Simulation summary

With LC-ωPBE-D3(BJ)/SMD//B3LYP-D4, we obtain for the aqueous cleavage of the Si-O bond of Si-OH at a corner of the cage Si4O6, whose other corners bear H (a cluster model of SiO2) by HF2⁻ (with 3 extra explicit water molecules and 1 M etchant, via an associative route) (remark: this method missed its lab check) a Gibbs energy of the product complex relative to the separated reactants (25 °C) of -0.8 kJ/mol.